Computed values

At the HSE06 level, Cs2LaIO6 (Fm-3m) shows a volume of 16.4 Å³/atom.

At the r2SCAN level, H<sub>2</sub>InLaYb (#107) shows a volume of 19.7 Å³/atom.